DFT results

Zn₂SnSiO₆ (space group R3, rhombohedral) was studied in rigid-ion Morse (force field), where its single-crystal elastic constant C44 equals 88.97 GPa, its ν_H equals 0.308, its polycrystalline longitudinal elastic wave velocity v_l equals 7.414 km s⁻¹, its isotropic aggregate V_S equals 3.905 km s⁻¹ and its Debye temperature (elastic) equals 606.2 K. Within SevenNet-l3i5 (machine-learned potential), Hf₄Ni₃Zn (space group P4/mmm, tetragonal) is found to have a single-crystal elastic constant C44 of 27.76 GPa, a ν_H of 0.407, a polycrystalline longitudinal elastic wave velocity v_l of 3.862 km s⁻¹, an isotropic aggregate V_S of 1.530 km s⁻¹ and a Debye temperature (elastic) of 202.5 K.